CsCuO3Te [C2/m] (temperature: 300) was studied in Boltzmann equation in PET-MAD, on a structure that the potential relaxed and DFT didn't, where its mean lattice thermal conductivity at 300 K by the Boltzmann equation in a learned potential equals 0.50 W/(m K), its lattice thermal conductivity in its best direction at 300 K by the Boltzmann equation in a learned potential equals 0.69 W/(m K), its lattice thermal conductivity in its worst direction at 300 K by the Boltzmann equation in a learned potential equals 0.40 W/(m K), its ratio of the best direction's lattice thermal conductivity to the worst's at 300 K by the Boltzmann equation in a learned potential equals 1.71, its mean lattice thermal conductivity with one isotope of each element at 300 K by the Boltzmann equation in a learned potential equals 0.51 W/(m K) and its mean width of the phonons, as a share of their frequency, at 300 K by the Boltzmann equation in a learned potential equals 6.7 %.
Within r2SCAN, of the electrons alone, NaAlF4 [Cmcm] is found to have a birefringence of 0.005 and a refractive index of 1.353.
Within r²SCAN, h-MgO is found to have a mean electron mass of 0.38 electron masses.
Within r2SCAN+rVV10, In2ScSn4Th [P4/mmm] is found to have a net moment of 0.00 μB per atom.
BiDyLiRh [F-43m] was studied in r²SCAN (remark: 4f levels left out), where its calculated band gap equals 0.20 eV.
MnNiP [P-62m] was studied in r²SCAN, where its spin polarisation of the current, negative for the minority spin equals 0.0 %, its lowest plasma frequency of any direction equals 1.59 eV, its highest plasma frequency of any direction equals 2.00 eV, its resistivity times mean free path equals 37.5 10⁻¹⁶ Ω m², its resistivity times mean free path, along the best axis equals 33.1 10⁻¹⁶ Ω m² and its resistivity times mean free path, along the worst axis equals 51.1 10⁻¹⁶ Ω m².
AlNaSe2 [I4/mcm] was studied in r²SCAN, where its energy of formation equals -1.21 eV per atom.
Within RPBE against the same mixture, Cl5RbZr [C2/m] (compare: mixture) is found to have an energy in RPBE above the mixture of its competing phases of 48 meV per atom.
Within r²SCAN, AlPt7 [Fm-3m] is found to have a volume of 15.1 Å³ per atom.
Within PBEsol with the coupling to phonons, Ba2Cd3Mg [R-3m] is found to have a Sommerfeld coefficient γ of 37.55 mJ/(mol K²).
Within r2SCAN+rVV10, Br2Rb [I4/mmm] (remark: without LO-TO splitting) is found to have a top optical phonon of 223 cm⁻¹.
Cd5CsTl4 [P6mm] was studied in LDA, where its volume equals 28.6 Å³ per atom.
CFO3Tl3 [R3m] was studied in r2SCAN+rVV10, where its energy of formation equals -1.36 eV per atom.
Within r2SCAN, from the optical spectrum, AsNTh [I4/mmm] (wavelength: 1064, thickness: 10) is found to have a plasma energy of the free electrons of 5.59 eV.
Within r²SCAN, Be3HNi5 [P4/mmm] is found to have a density of 7.13 g/cm³, an energy above competing phases of 7 meV/atom, a cohesive energy of 4.42 eV/atom and a states at Fermi level of 0.36 per eV per atom.
FMgRbS [Cmcm] was studied in r2SCAN+rVV10, where its energy of formation equals -2.33 eV per atom.